Calculated properties

LaRhNiSnSb (P4/nmm, #129), neutral antisite Rh on the Sn sublattice, 30-atom cell by r2SCAN+SOC -> D(E) averaged from about 0.4 eV below to about 0.4 eV above EF 0.681 states/eV per atom